{"formula": "tetragonal BiAsF10", "sg": "P4/m", "xc": "r2SCAN+D3(BJ)", "remark": "doubtful: it includes the strain energy of another functional's geometry", "alloy formation enthalpy from the I4/m parent compounds BiF5 and AsF5 [meV/atom]": 38.36}